{"compound": "CeTl", "space_group": "Cmcm", "method": "r2SCAN", "formation energy per atom [eV/atom]": -0.4}
{"compound": "K2Cu3FeS4", "space_group": "C222, #21", "method": "r2SCAN", "theoretical bandgap energy [eV]": 1.0}
{"compound": "Cu4Mn5F18", "space_group": "P21/c, #14", "method": "r2SCAN", "volume [Å3/atom]": 12}
{"compound": "Mn2FeWO6", "space_group": "P1", "method": "r2SCAN+U", "formation energy per atom [eV/atom]": -2.0}